Task: estimate the r2SCAN+rVV10 + transition-state theory with a kT/h prefactor result for a defect-free Al–O bond near the amorphous Al2O3/bixbyite In2O3(001) heterointerface (0.4 Å into the amorphous Al2O3 from interface 1, total charge 0, reaction: Al-O + H2O → Al-OH + H-O) (remark: one path at one site in one model; the bonds that change differ from those named; not checked against measurements).
Answer: log10(kf/s⁻¹) with zero-point energy correction at 125 °C -1.7, log10(kf/s⁻¹) with zero-point energy correction at 400 °C 4.5, log10 of the ZPE-corrected reverse rate constant in s⁻¹ at 125 °C 2.1 and log10 of the ZPE-corrected reverse rate constant in s⁻¹ at 400 °C 6.7

Task: estimate the HISS + transition-state theory with a kT/h prefactor result for a regular Zr-O bond near the interface of amorphous ZrO2 on amorphous SiO2 (2.1 Å into the amorphous ZrO2 from interface 1, total charge 0, reaction: Zr-O + H2O → Zr-OH + H-O) (remark: one path at one site in one model; the bonds that change differ from those named; an end point may not be fully relaxed; may include a change elsewhere in the stack; more than one step, with one saddle converged; not checked against measurements).
Answer: log10(kf/s⁻¹) with zero-point energy correction at 125 °C -13.6 and log10(kf/s⁻¹) with zero-point energy correction at 400 °C -2.5

Q: What does HISS + transition-state theory with a kT/h prefactor give for an O vacancy defect near the interface of an amorphous Al2O3 film with a β-Ga2O3(-201) substrate (1.1 Å into the amorphous Al2O3 from interface 1, total charge +2, reaction: H in the O vacancy + H on a nearby anion → the vacancy + H2) (remark: one path at one site in one model; the reactants have a lower arrangement; not checked against measurements)?
A: The log10(kf/s⁻¹) with zero-point energy correction at 125 °C is 7.9 and the log10(kf/s⁻¹) with zero-point energy correction at 400 °C is 10.2.

Task: estimate the r2SCAN+rVV10 + transition-state theory with a kT/h prefactor result for Si_2O≡Si dangling bond near the interface in Si(001)/SiO2/HfO2 (0.6 Å into the Si from interface 1, the upper (001) face of Si against SiO2, total charge 0, reaction: Si• + H2S → Si-SH + H) (remark: one path at one site in one model; the released atom ends up bonded, not free; more than one step, with one saddle converged; not checked against measurements).
Answer: log10(kf/s⁻¹) with zero-point energy correction at 125 °C 9.1, log10(kf/s⁻¹) with zero-point energy correction at 400 °C 10.9, log10 of the ZPE-corrected reverse rate constant in s⁻¹ at 125 °C -4.1 and log10 of the ZPE-corrected reverse rate constant in s⁻¹ at 400 °C 3.1

Q: What does HISS + transition-state theory with a kT/h prefactor give for O-vacancy defect near the interface of an amorphous HfO2 film on amorphous In3GaZn2O8 (1.2 Å into the amorphous In3GaZn2O8 from interface 1, total charge +1, reaction: H in the O vacancy → the vacancy + H on a nearby anion) (remark: one path at one site in one model; not checked against measurements)?
A: The log10(kf/s⁻¹) with zero-point energy correction at 125 °C is -0.2 and the log10(kf/s⁻¹) with zero-point energy correction at 400 °C is 5.4.

Q: What does r2SCAN + transition-state theory with a kT/h prefactor give for an O vacancy near the interface of amorphous SiO2 on amorphous InGaZnO4 (0.7 Å into the amorphous InGaZnO4 from interface 2, total charge +2, reaction: H in the O vacancy + H on a nearby anion → the vacancy + H2) (remark: one path at one site in one model; may include a change elsewhere in the stack; not checked against measurements)?
A: The log10(kf/s⁻¹) with zero-point energy correction at 125 °C is -5.6, the log10(kf/s⁻¹) with zero-point energy correction at 400 °C is 2.2, the log10 of the ZPE-corrected reverse rate constant in s⁻¹ at 125 °C is 6.2 and the log10 of the ZPE-corrected reverse rate constant in s⁻¹ at 400 °C is 9.2.

Q: What does r2SCAN + transition-state theory with a kT/h prefactor give for an N dangling bond bonded to two Si, close to the interface of Si4O5N2 on (001) Si (3.7 Å into the amorphous Si4O5N2 from interface 2, total charge 0, reaction: N-H → bare N + H on a nearby anion) (remark: one path at one site in one model; not checked against measurements)?
A: The log10(kf/s⁻¹) with zero-point energy correction at 125 °C is -23.3, the log10(kf/s⁻¹) with zero-point energy correction at 400 °C is -8.3, the log10 of the ZPE-corrected reverse rate constant in s⁻¹ at 125 °C is 9.4 and the log10 of the ZPE-corrected reverse rate constant in s⁻¹ at 400 °C is 11.0.

Task: estimate the HISS + transition-state theory with a kT/h prefactor result for a Ge dangling bond backed by two Si and one Ge near the interface of SiO2 on relaxed Si0.5Ge0.5(001) (1.4 Å into the Si0.5Ge0.5 from interface 1, total charge 0, reaction: Ge• + H2 → Ge-H + H) (remark: one path at one site in one model; the released atom ends up bonded, not free; an end point may not be fully relaxed; the same calculation in HSE06 missed its lab check).
Answer: log10(kf/s⁻¹) with zero-point energy correction at 125 °C -2.4, log10(kf/s⁻¹) with zero-point energy correction at 400 °C 4.1, log10 of the ZPE-corrected reverse rate constant in s⁻¹ at 125 °C 3.1 and log10 of the ZPE-corrected reverse rate constant in s⁻¹ at 400 °C 7.4

Task: estimate the HSE06 + transition-state theory with a kT/h prefactor result for a C dangling bond (backed by three Si) near the interface of nitrided SiO2 on 4H-SiC(11-20) (0.7 Å into the 4H-SiC from interface 2, total charge 0, reaction: C• + H2 → C-H + H) (remark: one path at one site in one model; this method missed its lab check).
Answer: log10(kf/s⁻¹) with zero-point energy correction at 125 °C 6.6, log10(kf/s⁻¹) with zero-point energy correction at 400 °C 9.4, log10 of the ZPE-corrected reverse rate constant in s⁻¹ at 125 °C 7.1 and log10 of the ZPE-corrected reverse rate constant in s⁻¹ at 400 °C 9.7

Task: estimate the r2SCAN + transition-state theory with a kT/h prefactor result for an O vacancy near the interface of amorphous Al2O3 on ZnO(11-20) (1.7 Å into the amorphous Al2O3 from interface 1, total charge +1, reaction: H in the O vacancy → the vacancy + H on a nearby anion) (remark: one path at one site in one model; not checked against measurements).
Answer: log10(kf/s⁻¹) with zero-point energy correction at 125 °C -14.3 and log10(kf/s⁻¹) with zero-point energy correction at 400 °C -3.0

Q: What does r2SCAN+rVV10 + transition-state theory with a kT/h prefactor give for a regular Si-O bond near the interface of SiO2 on Si(001) (0.7 Å into the amorphous SiO2 from interface 1, total charge 0, reaction: among the atoms of Si-O + H2, a step that breaks H-H and forms Si-H and O-H) (remark: one path at one site in one model; a more direct path may be much lower; not checked against measurements)?
A: The log10(kf/s⁻¹) with zero-point energy correction at 125 °C is -16.4, the log10(kf/s⁻¹) with zero-point energy correction at 400 °C is -4.2, the log10 of the ZPE-corrected reverse rate constant in s⁻¹ at 125 °C is 7.4 and the log10 of the ZPE-corrected reverse rate constant in s⁻¹ at 400 °C is 9.9.

Task: estimate the HSE06 + transition-state theory with a kT/h prefactor result for a regular Si-O bond near the interface of SiO2 on the polar faces of GaN (1.3 Å into the amorphous SiO2 from interface 1, the Ga face, (0001), of GaN against SiO2, total charge 0, reaction: Si-O + H2O → Si-OH + H-O) (remark: one path at one site in one model; an end point may not be fully relaxed; more than one step, with one saddle converged; not checked against measurements).
Answer: log10(kf/s⁻¹) with zero-point energy correction at 125 °C -14.7 and log10(kf/s⁻¹) with zero-point energy correction at 400 °C -3.2

Task: estimate the LC-ωPBE + transition-state theory with a kT/h prefactor result for a Si dangling bond (backed by two Si and one Ge, a centre of the Pb family) near the interface of SiO2 on Si0.75Ge0.25(001) coherently strained to Si (0.9 Å into the Si0.75Ge0.25 from interface 1, total charge 0, reaction: Si• + H2O → Si-OH + H) (remark: one path at one site in one model; the released atom ends up bonded, not free; not checked against measurements).
Answer: log10(kf/s⁻¹) with zero-point energy correction at 125 °C 1.4 and log10(kf/s⁻¹) with zero-point energy correction at 400 °C 6.3

Task: estimate the r2SCAN + transition-state theory with a kT/h prefactor result for a Ga dangling bond with two As and one O back-bond near the Al2O3/cation-terminated In0.5Ga0.5As(001) interface (0.5 Å into the In0.5Ga0.5As from interface 2, the lower cation-terminated (001) face of In0.5Ga0.5As against Al2O3, total charge 0, reaction: Ga-H → bare Ga + H in a nearby bond) (remark: one path at one site in one model; the bonds that change differ from those named; not checked against measurements).
Answer: log10(kf/s⁻¹) with zero-point energy correction at 125 °C 0.2 and log10(kf/s⁻¹) with zero-point energy correction at 400 °C 5.6

Q: What does HSE06 + transition-state theory with a kT/h prefactor give for O-vacancy defect near the interface of an amorphous HfO2 film on amorphous InGa3Zn2O8 (1.0 Å into the amorphous HfO2 from interface 1, total charge +1, reaction: H in the O vacancy → the vacancy + H on a nearby anion) (remark: one path at one site in one model; not checked against measurements)?
A: The log10(kf/s⁻¹) with zero-point energy correction at 125 °C is -17.7 and the log10(kf/s⁻¹) with zero-point energy correction at 400 °C is -5.0.

Task: estimate the RPBE + transition-state theory with a kT/h prefactor result for regular zinc-oxygen bond near the interface of amorphous HfO2 on amorphous InGaZnO4 (0.4 Å into the amorphous HfO2 from interface 1, total charge 0, reaction: Zn-O + H2 → Zn-H + H-O) (remark: one path at one site in one model; the reactants have a lower arrangement; not checked against measurements).
Answer: log10(kf/s⁻¹) with zero-point energy correction at 125 °C 6.2 and log10(kf/s⁻¹) with zero-point energy correction at 400 °C 9.1

Q: What does r2SCAN + transition-state theory with a kT/h prefactor give for a Si dangling bond (backed by two Ge and one Si) near the interface of HfO2/SiO2 on Si0.75Ge0.25(001) strained to Si (0.6 Å into the Si0.75Ge0.25 from interface 4, the lower (001) face of Si0.75Ge0.25 against SiO2, total charge 0, reaction: Si• + H2 → Si-H + H) (remark: one path at one site in one model; the released atom ends up bonded, not free; an end point may not be fully relaxed; the same calculation in HSE06 missed its lab check)?
A: The log10(kf/s⁻¹) with zero-point energy correction at 125 °C is 2.3 and the log10(kf/s⁻¹) with zero-point energy correction at 400 °C is 6.9.

Task: estimate the HISS + transition-state theory with a kT/h prefactor result for host-network oxygen near the interface of a-InGaZn4O7 covered by a-HfO2 (1.8 Å into the amorphous InGaZn4O7 from interface 1, total charge +1, reaction: O-H → H on another O, sought towards the channel's middle) (remark: one path at one site in one model; not checked against measurements).
Answer: log10(kf/s⁻¹) with zero-point energy correction at 125 °C 9.7 and log10(kf/s⁻¹) with zero-point energy correction at 400 °C 11.2

Q: What does r2SCAN+rVV10 + transition-state theory with a kT/h prefactor give for a near-interface Si dangling bond with three N back-bonds at Si3N4 on both polar faces of GaN (1.0 Å into the amorphous Si3N4 from interface 2, the N face, (000-1), of GaN against Si3N4, total charge 0, reaction: Si• + HF → Si-F + H) (remark: one path at one site in one model; the released atom ends up bonded, not free; not checked against measurements)?
A: The log10(kf/s⁻¹) with zero-point energy correction at 125 °C is 9.6 and the log10(kf/s⁻¹) with zero-point energy correction at 400 °C is 11.2.

Q: What does r2SCAN + transition-state theory with a kT/h prefactor give for an O vacancy near the interface of orthorhombic Hf0.5Zr0.5O2(100) on amorphous SiO2 (1.8 Å into the amorphous SiO2 from interface 1, total charge 0, reaction: Si-Si + H2 → Si-H + H-Si) (remark: one path at one site in one model; not checked against measurements)?
A: The log10(kf/s⁻¹) with zero-point energy correction at 125 °C is -16.9 and the log10(kf/s⁻¹) with zero-point energy correction at 400 °C is -4.5.

Task: estimate the r2SCAN + transition-state theory with a kT/h prefactor result for a dangling bond of Si3≡Si• type near the Si(001)/Al2O3 interface (0.9 Å into the Si from interface 1, the upper (001) face of Si against Al2O3, total charge 0, reaction: Si-H → bare Si + H in a nearby bond) (remark: one path at one site in one model; the same calculation in HSE06 missed its lab check).
Answer: log10(kf/s⁻¹) with zero-point energy correction at 125 °C -10.2 and log10(kf/s⁻¹) with zero-point energy correction at 400 °C -0.5

Q: What does LC-ωPBE + transition-state theory with a kT/h prefactor give for an N dangling bond (backed by two Si) near the interface of Si3N4 on the polar faces of Al0.25Ga0.75N (2.4 Å into the amorphous Si3N4 from interface 2, the N face, (000-1), of Al0.25Ga0.75N against Si3N4, total charge 0, reaction: N• + H2 → N-H + H) (remark: one path at one site in one model; the released atom ends up bonded, not free; not checked against measurements)?
A: The log10(kf/s⁻¹) with zero-point energy correction at 125 °C is 1.6 and the log10(kf/s⁻¹) with zero-point energy correction at 400 °C is 6.5.

Q: What does HISS + transition-state theory with a kT/h prefactor give for a Ga dangling bond back-bonded to three As atoms near the HfO2/GaAs(110) interface (1.0 Å into the GaAs from interface 2, the lower (110) face of GaAs against HfO2, total charge +1, reaction: Ga-H + H in a bond of the channel → bare Ga + H2) (remark: one path at one site in one model; the bonds that change differ from those named; not checked against measurements)?
A: The log10(kf/s⁻¹) with zero-point energy correction at 125 °C is -2.2, the log10(kf/s⁻¹) with zero-point energy correction at 400 °C is 4.2, the log10 of the ZPE-corrected reverse rate constant in s⁻¹ at 125 °C is 3.3 and the log10 of the ZPE-corrected reverse rate constant in s⁻¹ at 400 °C is 7.5.

Task: estimate the HSE06 + transition-state theory with a kT/h prefactor result for an O vacancy near the interface of amorphous Al2O3 on amorphous InGa3Zn2O8 (4.9 Å into the amorphous InGa3Zn2O8 from interface 1, total charge 0, reaction: the O vacancy + H2 → 2 H on its cations) (remark: one path at one site in one model; not checked against measurements).
Answer: log10(kf/s⁻¹) with zero-point energy correction at 125 °C 3.0, log10(kf/s⁻¹) with zero-point energy correction at 400 °C 7.3, log10 of the ZPE-corrected reverse rate constant in s⁻¹ at 125 °C -0.1 and log10 of the ZPE-corrected reverse rate constant in s⁻¹ at 400 °C 5.5

Task: estimate the HSE06 + transition-state theory with a kT/h prefactor result for a Si dangling bond (backed by two Si and one Ge) near the interface of HfO2/SiO2 on Si0.5Ge0.5(001) strained to Si (0.6 Å into the Si0.5Ge0.5 from interface 4, the lower (001) face of Si0.5Ge0.5 against SiO2, total charge 0, reaction: Si• + H2 → Si-H + H) (remark: one path at one site in one model; the released atom ends up bonded, not free; more than one step, with one saddle converged; this method missed its lab check).
Answer: log10(kf/s⁻¹) with zero-point energy correction at 125 °C 2.0 and log10(kf/s⁻¹) with zero-point energy correction at 400 °C 6.7

Q: What does RPBE + transition-state theory with a kT/h prefactor give for a regular B-N bond near the interface of h-BN on monolayer WSe2 (1.9 Å into the h-BN from interface 1, total charge 0, reaction: among the atoms of B-N + H2, a step that breaks H-H and forms B-H and N-H) (remark: one path at one site in one model; a more direct path may be much lower; may include a change elsewhere in the stack; not checked against measurements)?
A: The log10(kf/s⁻¹) with zero-point energy correction at 125 °C is -9.8, the log10(kf/s⁻¹) with zero-point energy correction at 400 °C is -0.3, the log10 of the ZPE-corrected reverse rate constant in s⁻¹ at 125 °C is 8.4 and the log10 of the ZPE-corrected reverse rate constant in s⁻¹ at 400 °C is 10.5.

Task: estimate the HSE06 + transition-state theory with a kT/h prefactor result for N-vacancy defect near the interface between Al2O3 and GaN(0001) (0.9 Å into the GaN from interface 2, the N face, (000-1), of GaN against Al2O3, total charge +2, reaction: H in the N vacancy → the vacancy + H on a nearby anion) (remark: one path at one site in one model; not checked against measurements).
Answer: log10(kf/s⁻¹) with zero-point energy correction at 125 °C -12.1 and log10(kf/s⁻¹) with zero-point energy correction at 400 °C -1.6

Q: What does HSE06 + transition-state theory with a kT/h prefactor give for an O vacancy near the interface of SiO2 on relaxed Si0.25Ge0.75(001) (0.1 Å into the Si0.25Ge0.75 from interface 1, total charge 0, reaction: Si-Si + H2 → Si-H + H-Si) (remark: one path at one site in one model; the reactants have a lower arrangement; not checked against measurements)?
A: The log10(kf/s⁻¹) with zero-point energy correction at 125 °C is -6.4 and the log10(kf/s⁻¹) with zero-point energy correction at 400 °C is 1.7.

Q: What does HISS + transition-state theory with a kT/h prefactor give for an O vacancy near the interface of monoclinic HfO2(001) on amorphous SiO2 (0.7 Å into the monoclinic HfO2 from interface 1, total charge +1, reaction: H in the O vacancy → the vacancy + H on a nearby anion) (remark: one path at one site in one model; not checked against measurements)?
A: The log10(kf/s⁻¹) with zero-point energy correction at 125 °C is -33.6 and the log10(kf/s⁻¹) with zero-point energy correction at 400 °C is -14.4.

Q: What does HISS + transition-state theory with a kT/h prefactor give for an S vacancy near the h-BN/monolayer MoS2 interface (1.5 Å into the monolayer MoS2 from interface 1, total charge +1, reaction: H in the S vacancy → the vacancy + H on a nearby anion) (remark: one path at one site in one model; may include a change elsewhere in the stack; not checked against measurements)?
A: The log10(kf/s⁻¹) with zero-point energy correction at 125 °C is -9.8, the log10(kf/s⁻¹) with zero-point energy correction at 400 °C is -0.3, the log10 of the ZPE-corrected reverse rate constant in s⁻¹ at 125 °C is -2.9 and the log10 of the ZPE-corrected reverse rate constant in s⁻¹ at 400 °C is 3.8.

Task: estimate the HSE06 + transition-state theory with a kT/h prefactor result for O-vacancy defect near the interface of an amorphous Al2O3 film on amorphous InGaZn4O7 (2.1 Å into the amorphous Al2O3 from interface 2, total charge +1, reaction: H in the O vacancy → the vacancy + H on a nearby anion) (remark: one path at one site in one model; the reactants have a lower arrangement; not checked against measurements).
Answer: log10(kf/s⁻¹) with zero-point energy correction at 125 °C -1.6 and log10(kf/s⁻¹) with zero-point energy correction at 400 °C 4.5

Task: estimate the r2SCAN + transition-state theory with a kT/h prefactor result for an O vacancy near the interface of amorphous HfO2 on amorphous In2O3 (2.0 Å into the amorphous HfO2 from interface 1, total charge +2, reaction: H in the O vacancy + H on a nearby anion → the vacancy + H2) (remark: one path at one site in one model; the H2 is bound to the site; not checked against measurements).
Answer: log10(kf/s⁻¹) with zero-point energy correction at 125 °C 3.0 and log10(kf/s⁻¹) with zero-point energy correction at 400 °C 7.3